First-principles data

## short-circuited Mo(110)/wurtzite Al0.67Sc0.33N(0001)/Mo(110) capacitor, 8 cation planes thick, ordered alloy with zigzag chains of the rarer cation, bcc Mo strained to fit the film, abrupt single-domain model, with Pt in place of the metal of the electrode's first plane at its top interface, polarized away from the top interface
r²SCAN+rVV10 results
remark: not checked against measurements; an electrode reconstructed
shift of the top interface's electron barrier from the unmodified interface's: 0.83 eV

## orthorhombic (Pca2_1) Hf0.5Zr0.5O2(001) ferroelectric capacitor with Ti-terminated TiN(111) electrodes at zero bias, 8 cation planes thick, ordered alloy, rock-salt TiN strained to fit the film, abrupt single-domain model, polarization counted from cubic fluorite, with Nb in place of the metal of the electrode's first plane at its top interface, polarized toward the top interface
r²SCAN+rVV10 results
remark: not checked against measurements; the reference film became distorted at an interface
shift of the top interface's electron barrier from the unmodified interface's: 1.44 eV

## shorted metal-ferroelectric-metal structure of Pca2_1 Hf0.5Zr0.5O2(001) with Mo(110) as top and bottom electrodes, 8 cation planes thick, ordered alloy, bcc Mo strained to fit the film, abrupt single-domain model, polarization counted from cubic fluorite, with Ti in place of the metal of the electrode's first plane at its top interface, polarized toward the top interface
RPBE on r²SCAN+rVV10 geometries results
remark: not checked against measurements; a band edge is near the Fermi level in r2SCAN+rVV10, so carriers may spill into the film; electrons in the film probably pin an interface's barrier
shift of the top interface's electron barrier from the unmodified interface's: -1.05 eV